Computed values

Crystal & System & Functional & Remark & per-cell infrared absorption intensity summed over x and y in the surface plane [km/mol] \\
\hline
α-cristobalite SiO2(101) with 4.9 single silanols per nm² & band of the O-H stretch of weakly hydrogen-bonded OH bonded to Hf and Si (one mode per cell) at the reacting site after the step O-HfCl3* + MeOH → O-HfCl2(OMe)* + HCl (earlier: HfCl4 binds at O-H and loses Cl as HCl), 1.6 nm² cell & DFT (PBEsol) & not checked against measurements; the product may have lower forms; rough, from few k-points & 350 \\